Computed values

| Crystal | Space group | Functional | Average volume per atom [Å3/atom] |
|---|---|---|---|
| Y2Zr3O9 | P1, #1 | r²SCAN | 13 |